TaMg2LaN4 [P3121], temperature: 300 by r2SCAN => c-axis κ_lat at 300 K from first-principles Boltzmann transport (r²SCAN) 3.26 W m-1 K-1